DFT results

[rev-vdW-DF2] titanium monohydride (No. 225), neutral hydrogen interstitial (H_i), 54-atom cell, H-rich growth conditions (remark: doubtful: it includes the strain energy of another functional's geometry): defect formation energy = -0.37 eV
[LDA] Al2AsSb (No. 160), neutral antimony monovacancy (VSb), 28-atom cell, chemical potentials of the pure elements (remark: doubtful: it includes the strain energy of another functional's geometry): defect formation energy = 3.40 eV
[LDA] MnFe2Al (No. 166), neutral aluminum monovacancy (VAl), 32-atom cell, chemical potentials of the pure elements (remark: doubtful): defect formation energy = 3.88 eV
[PBE] Li2Be2GeS (No. 99), neutral antisite beryllium on the germanium sublattice (BeGe), 24-atom cell, chemical potentials of the pure elements: defect formation energy = 1.87 eV